Calculated properties

Task: estimate the r²SCAN result for Y6ZnSi2S14 (P3).
Answer: electron density of states mass 1.3 m_e, effective density of conduction states at 300 K 3.6e+19 per cm³, distance to the next conduction band 0.42 eV, hole mass 4.3 m_e, hole density of states mass 7.9 m_e and effective density of valence states at 300 K 5.5e+20 per cm³